1. B2 NiHf [Pm-3m]: PBEsol bulk modulus 166 GPa
2. Al₃NiRu [Cmmm]: PET-OMat-S (machine-learned potential) volume 13 Å³/atom